First-principles data

With r2SCAN+rVV10 and r2SCAN, we obtain for LiIn(IO3)4 in P-1 a strongest infrared line of 657 cm-1, a strongest infrared line's intensity of 3137 km/mol, a total infrared intensity of 12667 km/mol and a highest polar longitudinal frequency of 849 cm-1.
Calculations on 3R-indium zinc sulfide with r2SCAN+rVV10 and r2SCAN yield a strongest infrared line of 234 cm-1, a strongest infrared line's intensity of 633 km/mol, a total infrared intensity of 2319 km/mol and a highest polar longitudinal frequency of 384 cm-1.